Relaxed structures from a DFT study of these cases, among others:
- the reaction 1/2 H2(g) → H(surface) on a rearranged form of bare C54-TiSi2(001), after adsorbing 0.6 H per nm²
- the reaction H(g) → H(surface) on a rearranged form of bare C54-TiSi2(001), after adsorbing 0.6 H per nm²
- the removal of one surface atom as Ti(g) on a rearranged form of bare C54-TiSi2(001), after adsorbing 0.6 H per nm²
- the reaction 1/2 H2(g) → H(surface) on a rearranged form of bare C54-TiSi2(001), after adsorbing 3.8 H per nm²
- the reaction H(g) → H(surface) on a rearranged form of bare C54-TiSi2(001), after adsorbing 3.8 H per nm²
- the removal of one surface atom as Ti(g) on a rearranged form of bare C54-TiSi2(001), after adsorbing 3.8 H per nm²
- the removal of one surface atom as SiH4(g) on a rearranged form of bare C54-TiSi2(001), after adsorbing 3.8 H per nm²
- the reaction 1/2 H2(g) → H(surface) on a rearranged form of bare C54-TiSi2(001), after adsorbing 5.1 H per nm²

They can include metastable forms and reference structures, such as a clean host or a free molecule. Learned potentials proposed many of the starting structures, and made any amorphous part.

The surface at one coverage (H24Si64Ti32), relaxed in r2SCAN+rVV10 with the first 48 atoms held:
120
Lattice="12.5473 0 0 -1.763 12.492 0 0 0 26" pbc="T T F"
Si 4.962 0.254 2
Ti 2.242 0.781 2
Si 12.07 1.307 2
Si 9.447 1.816 2
Ti 6.727 2.342 2
Si 4.008 2.869 2
Si 1.384 3.377 2
Ti 11.212 3.904 2
Si 8.493 4.43 2
Si 5.869 4.939 2
Ti 3.15 5.465 2
Si 0.43 5.992 2
Si 10.354 6.5 2
Ti 7.634 7.027 2
Si 4.915 7.553 2
Si 2.292 8.062 2
Ti -0.428 8.588 2
Si 9.4 9.115 2
Si 6.776 9.623 2
Ti 4.057 10.15 2
Si 1.338 10.676 2
Si -1.286 11.184 2
Ti 8.542 11.711 2
Si 5.822 12.238 2
Ti 0 0 4.127
Si 9.828 0.527 4.127
Si 7.204 1.035 4.127
Ti 4.485 1.562 4.127
Si 1.765 2.088 4.127
Si 11.689 2.596 4.127
Ti 8.97 3.123 4.127
Si 6.25 3.65 4.127
Si 3.627 4.158 4.127
Ti 0.907 4.684 4.127
Si 10.735 5.211 4.127
Si 8.112 5.719 4.127
Ti 5.392 6.246 4.127
Si 2.673 6.773 4.127
Si 0.049 7.281 4.127
Ti 9.877 7.808 4.127
Si 7.158 8.334 4.127
Si 4.534 8.842 4.127
Ti 1.815 9.369 4.127
Si -0.905 9.896 4.127
Si 9.019 10.404 4.127
Ti 6.299 10.931 4.127
Si 3.58 11.457 4.127
Si 0.956 11.965 4.127
Ti 6.219 0.058 6.281
Si 3.575 0.513 6.261
Si 0.896 1.062 6.262
Ti 10.788 1.535 6.31
Si 8.013 2.086 6.267
Si 5.41 2.59 6.264
Ti 2.642 3.181 6.281
Si -0.003 3.636 6.261
Si 9.866 4.185 6.263
Ti 7.211 4.658 6.31
Si 4.436 5.209 6.267
Si 1.832 5.713 6.264
Ti 11.611 6.304 6.281
Si 8.967 6.759 6.261
Si 6.288 7.308 6.262
Ti 3.633 7.781 6.31
Si 0.858 8.332 6.267
Si 10.802 8.836 6.264
Ti 8.034 9.427 6.281
Si 5.389 9.882 6.261
Si 2.711 10.431 6.263
Ti 0.056 10.904 6.31
Si 9.828 11.456 6.267
Si 7.224 11.959 6.264
H 6.236 0.019 8.18
Si 1.982 0.254 8.228
Si 8.97 1.07 8.222
H 2.658 3.142 8.18
Si 10.951 3.377 8.228
Si 5.392 4.193 8.222
H 11.628 6.265 8.18
Si 7.374 6.5 8.228
Si 1.814 7.316 8.222
H 8.05 9.388 8.18
Si 3.796 9.623 8.228
Si 10.784 10.439 8.222
Ti 6.531 1.935 8.431
Ti 0.806 2.573 8.397
Ti 2.954 5.057 8.431
Ti 9.776 5.697 8.397
Ti -0.624 8.181 8.431
Ti 6.198 8.819 8.397
Ti 8.346 11.303 8.431
Ti 2.621 11.942 8.397
Si 11.602 0.806 8.791
Si 8.025 3.929 8.791
Si 4.446 7.052 8.791
Si 0.869 10.175 8.791
H 4.773 1.284 8.99
H 1.195 4.407 8.989
H 10.166 7.53 8.99
H 6.587 10.653 8.989
H 6.564 1.581 10.312
H 1.115 2.577 10.286
H 2.985 4.702 10.311
H 10.085 5.699 10.286
H -0.591 7.826 10.312
H 6.508 8.823 10.286
H 8.378 10.948 10.311
H 2.929 11.945 10.286
Si 5.232 0.86 10.713
Si 1.651 3.985 10.713
Si 10.625 7.106 10.713
Si 7.044 10.231 10.713
H 0.583 4.913 11.145
H 5.976 11.159 11.146
H 4.165 1.787 11.15
H 9.558 8.033 11.15
H 5.833 0.319 11.974
H 2.248 3.447 11.976
H 11.225 6.565 11.974
H 7.642 9.692 11.975

The surface at one coverage (H36Si64Ti32), relaxed in r2SCAN+rVV10 with the first 48 atoms held:
132
Lattice="12.5473 0 0 -1.763 12.492 0 0 0 26" pbc="T T F"
Si 4.962 0.254 2
Ti 2.242 0.781 2
Si 12.07 1.307 2
Si 9.447 1.816 2
Ti 6.727 2.342 2
Si 4.008 2.869 2
Si 1.384 3.377 2
Ti 11.212 3.904 2
Si 8.493 4.43 2
Si 5.869 4.939 2
Ti 3.15 5.465 2
Si 0.43 5.992 2
Si 10.354 6.5 2
Ti 7.634 7.027 2
Si 4.915 7.553 2
Si 2.292 8.062 2
Ti -0.428 8.588 2
Si 9.4 9.115 2
Si 6.776 9.623 2
Ti 4.057 10.15 2
Si 1.338 10.676 2
Si -1.286 11.184 2
Ti 8.542 11.711 2
Si 5.822 12.238 2
Ti 0 0 4.127
Si 9.828 0.527 4.127
Si 7.204 1.035 4.127
Ti 4.485 1.562 4.127
Si 1.765 2.088 4.127
Si 11.689 2.596 4.127
Ti 8.97 3.123 4.127
Si 6.25 3.65 4.127
Si 3.627 4.158 4.127
Ti 0.907 4.684 4.127
Si 10.735 5.211 4.127
Si 8.112 5.719 4.127
Ti 5.392 6.246 4.127
Si 2.673 6.773 4.127
Si 0.049 7.281 4.127
Ti 9.877 7.808 4.127
Si 7.158 8.334 4.127
Si 4.534 8.842 4.127
Ti 1.815 9.369 4.127
Si -0.905 9.896 4.127
Si 9.019 10.404 4.127
Ti 6.299 10.931 4.127
Si 3.58 11.457 4.127
Si 0.956 11.965 4.127
Ti 6.28 0.027 6.338
Si 3.506 0.534 6.273
Si 0.955 1.077 6.263
Ti 10.743 1.554 6.258
Si 8.008 2.114 6.255
Si 5.42 2.565 6.285
Ti 2.702 3.15 6.338
Si -0.072 3.657 6.273
Si 9.925 4.199 6.263
Ti 7.165 4.677 6.258
Si 4.431 5.237 6.255
Si 1.842 5.688 6.285
Ti -0.875 6.273 6.338
Si 8.898 6.779 6.273
Si 6.348 7.322 6.263
Ti 3.588 7.8 6.258
Si 0.853 8.36 6.255
Si 10.812 8.811 6.285
Ti 8.094 9.396 6.338
Si 5.32 9.903 6.273
Si 2.77 10.446 6.263
Ti 0.01 10.923 6.258
Si 9.823 11.483 6.255
Si 7.235 11.934 6.284
H 3.324 2.671 7.99
H -0.253 5.794 7.99
H 8.717 8.917 7.99
H 5.14 12.039 7.99
Si 10.027 2.847 8.294
Si 6.449 5.97 8.294
Si 2.872 9.093 8.294
Si -0.706 12.216 8.294
Si 11.001 0.241 8.393
Ti 8.334 0.743 8.373
Ti 0.255 2.248 8.378
Si 7.423 3.364 8.393
Ti 4.756 3.866 8.373
Ti 9.225 5.371 8.378
Si 3.846 6.487 8.393
Ti 1.179 6.989 8.373
Ti 5.647 8.494 8.378
Si 0.268 9.61 8.393
Ti 10.148 10.111 8.373
Ti 2.069 11.617 8.378
Si 5.781 1.321 8.603
Si 2.204 4.444 8.603
Si 11.173 7.567 8.603
Si 7.596 10.69 8.603
H 2.338 0.126 9.154
H 11.307 3.249 9.154
H 7.73 6.372 9.155
H 4.152 9.495 9.154
H 4.825 0.302 9.406
H 1.248 3.425 9.406
H 10.217 6.548 9.406
H 6.64 9.671 9.406
H 9.433 1.843 9.452
H 4.945 2.369 9.506
H 5.856 4.967 9.452
H 1.368 5.492 9.507
H 2.278 8.089 9.452
H 10.337 8.615 9.506
H -1.299 11.213 9.452
H 6.76 11.738 9.507
H 6.894 0.9 9.699
H 3.316 4.023 9.699
H -0.261 7.145 9.699
H 8.709 10.269 9.699
H 0.348 2.013 10.325
H 9.318 5.136 10.325
H 5.74 8.259 10.325
H 2.163 11.382 10.325
Si 11.727 0.999 10.531
Si 8.15 4.122 10.531
Si 4.572 7.245 10.531
Si 0.994 10.368 10.531
H 8.78 3.012 11.287
H 5.202 6.135 11.287
H 1.625 9.258 11.287
H 10.594 12.381 11.287
H 10.838 1.745 11.46
H 7.26 4.868 11.46
H 3.682 7.991 11.46
H 0.105 11.114 11.46
